Calculated properties

Within r²SCAN, vacancy-mediated Ir diffusion in tetragonal Ru$_{2}$Al$_{3}$ in I4/mmm (occupying the Al lattice site, associated with a missing Al atom) (remark: in the lowest pair an atom of Ru has filled the Al vacancy and left its own site empty) is found to have a magnetic moment of Ir in the lowest-energy state of 0 μ_B, a defect-induced volume change upon relaxation, lowest-energy state of -3.6 Å3, a shortest Ir–Al interatomic distance in the most stable configuration of 2.49 angstrom and a shortest Ir–Ru interatomic distance in the most stable configuration of 2.58 angstrom.